DFT results

Crystal	Symmetry	Case	Functional	Remark	Result
hafnium monocarbide (HfC)	Fm-3m, No. 225	one H atom captured by the Hf monovacancy, 5-fold Hf-coordinated H, matrix C moved away from the lattice positions	RPBE on rescaled r²SCAN geometries	not checked against measurements; the lone vacancy reconstructs, with host C displaced off the lattice sites	vacancy trapping energy of interstitial hydrogen neglecting zero-point energy (positive when trapping is favorable) 1.90 eV; energy released when the vacancy captures an interstitial H atom (positive if exothermic, with r²SCAN zero-point correction) 2.05 eV
vanadium disilicide (VSi2)	P6222, No. 180	one H atom captured by the Si monovacancy, 2 V and 1 Si around the hydrogen atom	DFT (r2SCAN)	not checked against measurements	vacancy trapping energy of interstitial hydrogen neglecting zero-point energy (positive when trapping is favorable) 1.01 eV; vacancy trapping energy of interstitial hydrogen with zero-point correction (positive when trapping is favorable) 1.07 eV
ruthenium monoaluminide (RuAl)	Pm-3m, No. 221	one H atom captured by the Al monovacancy, 1 Ru and 1 Al around H, after a single Ru atom has migrated from its regular site to one normally occupied by Al	r²SCAN+rVV10 on rescaled r²SCAN geometries	not checked against measurements; the lone vacancy reconstructs, with one Ru atom moved from its own site to a site of Al	vacancy trapping energy of interstitial hydrogen neglecting zero-point energy (positive when trapping is favorable) 0.59 eV; energy released when the vacancy captures an interstitial H atom (positive if exothermic, with r²SCAN zero-point correction) 0.65 eV
Ru-Ti compound RuTi	Pm-3m, No. 221	one H atom captured by the Ru monovacancy, 1 Ru and 4 Ti around the hydrogen atom	r²SCAN+rVV10 on rescaled r²SCAN geometries	not checked against measurements	vacancy trapping energy of interstitial hydrogen neglecting zero-point energy (positive when trapping is favorable) 1.01 eV; energy released when the vacancy captures an interstitial H atom (positive if exothermic, with r²SCAN zero-point correction) 1.04 eV
titanium monocarbide (TiC)	Fm-3m, No. 225	one H atom captured by the C monovacancy, H coordinated by 6 Ti	RPBE on rescaled r²SCAN geometries	not checked against measurements	vacancy trapping energy of interstitial hydrogen neglecting zero-point energy (positive when trapping is favorable) 1.79 eV; energy released when the vacancy captures an interstitial H atom (positive if exothermic, with r²SCAN zero-point correction) 1.95 eV
tantalum mononitride (TaN)	P-62m, No. 189	one H atom captured by the N monovacancy, 5 Ta and 2 N around the hydrogen atom	PBEsol on rescaled r²SCAN geometries	not checked against measurements	vacancy trapping energy of interstitial hydrogen neglecting zero-point energy (positive when trapping is favorable) 0.76 eV; energy released when the vacancy captures an interstitial H atom (positive if exothermic, with r²SCAN zero-point correction) 0.82 eV
trinickel aluminide (Ni3Al)	Pm-3m, No. 221	one H atom captured by the Ni monovacancy, H coordinated by 5 Ni	RPBE on rescaled r²SCAN geometries	not checked against measurements; run without spin, though r2SCAN would give the crystal moments	vacancy trapping energy of interstitial hydrogen neglecting zero-point energy (positive when trapping is favorable) 0.21 eV; energy released when the vacancy captures an interstitial H atom (positive if exothermic, with r²SCAN zero-point correction) 0.21 eV
ruthenium metal (Ru)	P63/mmc, No. 194	H at a vacancy trap site, H coordinated by 3 Ru	RPBE on rescaled r²SCAN geometries	-	vacancy trapping energy of interstitial hydrogen neglecting zero-point energy (positive when trapping is favorable) 0.44 eV; energy released when the vacancy captures an interstitial H atom (positive if exothermic, with r²SCAN zero-point correction) 0.45 eV
tantalum metal (Ta)	Im-3m, No. 229	H at a vacancy trap site, H coordinated by 5 Ta	DFT (r2SCAN)	-	vacancy trapping energy of interstitial hydrogen neglecting zero-point energy (positive when trapping is favorable) 0.29 eV; vacancy trapping energy of interstitial hydrogen with zero-point correction (positive when trapping is favorable) 0.38 eV
Au	Fm-3m	H trapped at a vacancy, H next to 3 Au	PBEsol on rescaled r²SCAN geometries	-	vacancy trapping energy of interstitial hydrogen neglecting zero-point energy (positive when trapping is favorable) 0.36 eV; energy released when the vacancy captures an interstitial H atom (positive if exothermic, with r²SCAN zero-point correction) 0.34 eV
purple gold (AuAl2)	Fm-3m, No. 225	one H atom captured by the Au monovacancy, H coordinated by 4 Al	DFT (r2SCAN)	not checked against measurements	vacancy trapping energy of interstitial hydrogen neglecting zero-point energy (positive when trapping is favorable) 0.91 eV; vacancy trapping energy of interstitial hydrogen with zero-point correction (positive when trapping is favorable) 1.00 eV
metallic rhodium (Rh)	Fm-3m, No. 225	H at a vacancy trap site, H coordinated by 3 Rh	PBEsol on rescaled r²SCAN geometries	-	vacancy trapping energy of interstitial hydrogen neglecting zero-point energy (positive when trapping is favorable) 0.48 eV; energy released when the vacancy captures an interstitial H atom (positive if exothermic, with r²SCAN zero-point correction) 0.44 eV
OsAl	Pm-3m	H trapped at a vacancy of Al, H next to 1 Os and 3 Al, one Os atom moved from its own site to a site of Al	PBEsol on rescaled r²SCAN geometries	not checked against measurements; the lone vacancy reconstructs, with one Os atom moved from its own site to a site of Al	vacancy trapping energy of interstitial hydrogen neglecting zero-point energy (positive when trapping is favorable) 0.87 eV; energy released when the vacancy captures an interstitial H atom (positive if exothermic, with r²SCAN zero-point correction) 0.92 eV
tungsten mononitride (WN)	Pm-3m, No. 221	one H atom captured by the N monovacancy, H coordinated by 4 W	PBEsol on rescaled r²SCAN geometries	not checked against measurements	vacancy trapping energy of interstitial hydrogen neglecting zero-point energy (positive when trapping is favorable) 0.94 eV; energy released when the vacancy captures an interstitial H atom (positive if exothermic, with r²SCAN zero-point correction) 0.91 eV
niobium subnitride (Nb2N)	P-31m, No. 162	one H atom captured by the Nb monovacancy, 3 Nb and 1 N around the hydrogen atom	RPBE on rescaled r²SCAN geometries	not checked against measurements	vacancy trapping energy of interstitial hydrogen neglecting zero-point energy (positive when trapping is favorable) 0.37 eV; energy released when the vacancy captures an interstitial H atom (positive if exothermic, with r²SCAN zero-point correction) 0.32 eV
vanadium aluminium carbide (V2AlC)	P63/mmc, No. 194	one H atom captured by the C monovacancy, H coordinated by 6 V	PBEsol on rescaled r²SCAN geometries	not checked against measurements	vacancy trapping energy of interstitial hydrogen neglecting zero-point energy (positive when trapping is favorable) 1.20 eV; energy released when the vacancy captures an interstitial H atom (positive if exothermic, with r²SCAN zero-point correction) 1.20 eV
zirconium monocarbide (ZrC)	Fm-3m, No. 225	one H atom captured by the Zr monovacancy, 5-fold Zr-coordinated H, matrix C moved away from the lattice positions	r²SCAN+rVV10 on rescaled r²SCAN geometries	not checked against measurements; the lone vacancy reconstructs, with host C displaced off the lattice sites	vacancy trapping energy of interstitial hydrogen neglecting zero-point energy (positive when trapping is favorable) 1.77 eV; energy released when the vacancy captures an interstitial H atom (positive if exothermic, with r²SCAN zero-point correction) 1.92 eV
tantalum aluminum carbide (Ta2AlC)	P63/mmc, No. 194	one H atom captured by the Ta monovacancy, 1 Al and 2 Ta around the hydrogen atom	RPBE on rescaled r²SCAN geometries	not checked against measurements	vacancy trapping energy of interstitial hydrogen neglecting zero-point energy (positive when trapping is favorable) 0.39 eV; energy released when the vacancy captures an interstitial H atom (positive if exothermic, with r²SCAN zero-point correction) 0.33 eV
iridium (Ir)	Fm-3m, No. 225	H at a vacancy trap site, H coordinated by 3 Ir	DFT (r2SCAN)	-	vacancy trapping energy of interstitial hydrogen neglecting zero-point energy (positive when trapping is favorable) 0.99 eV; vacancy trapping energy of interstitial hydrogen with zero-point correction (positive when trapping is favorable) 0.90 eV
dinickel silicide (Ni2Si)	Pnma, No. 62	one H atom captured by the Si monovacancy, H coordinated by 5 Ni	r²SCAN+rVV10 on rescaled r²SCAN geometries	not checked against measurements	vacancy trapping energy of interstitial hydrogen neglecting zero-point energy (positive when trapping is favorable) 1.18 eV; energy released when the vacancy captures an interstitial H atom (positive if exothermic, with r²SCAN zero-point correction) 1.18 eV
titanium monosilicide (TiSi)	Pnma, No. 62	one H atom captured by the Si monovacancy, H coordinated by 3 Ti	PBEsol on rescaled r²SCAN geometries	not checked against measurements	vacancy trapping energy of interstitial hydrogen neglecting zero-point energy (positive when trapping is favorable) 1.04 eV; energy released when the vacancy captures an interstitial H atom (positive if exothermic, with r²SCAN zero-point correction) 1.03 eV
Ir-Al compound IrAl	Pm-3m, No. 221	one H atom captured by the Al monovacancy, H coordinated by 2 Ir	RPBE on rescaled r²SCAN geometries	not checked against measurements; the real crystal is probably full of vacancies, unlike this ideal one	vacancy trapping energy of interstitial hydrogen neglecting zero-point energy (positive when trapping is favorable) 0.84 eV; energy released when the vacancy captures an interstitial H atom (positive if exothermic, with r²SCAN zero-point correction) 0.86 eV
IrO2	P42/mnm	H trapped at a vacancy of Ir, H next to 1 O	r²SCAN+rVV10 on rescaled r²SCAN geometries	not checked against measurements	vacancy trapping energy of interstitial hydrogen neglecting zero-point energy (positive when trapping is favorable) 1.92 eV; energy released when the vacancy captures an interstitial H atom (positive if exothermic, with r²SCAN zero-point correction) 1.96 eV
molybdenum monocarbide (MoC)	P-6m2, No. 187	one H atom captured by the C monovacancy, 6 Mo and 8 C around the hydrogen atom	PBEsol on rescaled r²SCAN geometries	not checked against measurements	vacancy trapping energy of interstitial hydrogen neglecting zero-point energy (positive when trapping is favorable) 0.62 eV; energy released when the vacancy captures an interstitial H atom (positive if exothermic, with r²SCAN zero-point correction) 0.76 eV